Q: What does PBEsol+U give for triclinic Nb$_2$Gd$_2$PO$_7$ (P1) (closely spaced dopants) (remark: doubtful: it includes the strain energy of another functional's geometry)?
A: The interaction energy of the pair (negative for attraction) is -3.501 eV.